DFT results

[DFT-LDA] TiWO5 (space group Amm2): frequency of the lowest Γ-point optical mode (negative values denote imaginary frequencies) = -266.4 1/cm